Computed values

When WCoPt6 (space group Fmmm) (on the lattice of WCoNi6) is calculated with PBEsol+DMFT, the calculated E_gap is 0.00 eV. When tetragonal NiRu2Nb (space group P4/mmm) is calculated with DFT (PBEsol), the calculated E_gap is 0.00 eV. When Hf5MoRu4 (space group P4/mmm) is calculated with MS0, the calculated E_gap is 0.00 eV. We ran HSEsol on TiCrP (space group P-62m) (+1.6% biaxial strain in the (0001) plane) and found that its calculated E_gap is 0.00 eV. We ran hybrid DFT (HSE06) on tetragonal Nb2CuO6 (space group P4_2/mnm) and found that its calculated E_gap is 2.70 eV. In experiments on Nb2CuO6 (phase not stated), the band gap is 1.9 eV (powder, p-type, solution combustion synthesis, calcined at 600 C). We ran DFT-LDA on NaZrPO5 (space group C2/c) and found that its calculated E_gap is 4.08 eV. When monoclinic Bi4Zn2Sr2CaBa (space group Cm) (+1.5% biaxial strain in the (001) plane) is calculated with DFT-LDA, the calculated E_gap is 0.00 eV. When Mg2STe (space group P-4m2) is calculated with HSEsol, the calculated E_gap is 2.38 eV. When cubic GaHf4Se8 (space group F-43m) (on the lattice of Hf4GaS8) is calculated with TPSS, the calculated E_gap is 0.00 eV. We ran hybrid DFT (HSE06) on rhombohedral CuSiPS (space group R3m) (on the lattice of CuSiAsS) and found that its calculated E_gap is 1.10 eV. We ran DFT (r2SCAN) on CoTl2 (space group Fddd) and found that its calculated E_gap is 0.00 eV. When tetragonal CoUP2 (space group I4/mmm) is calculated with DFT (r2SCAN), the calculated E_gap is 0.00 eV.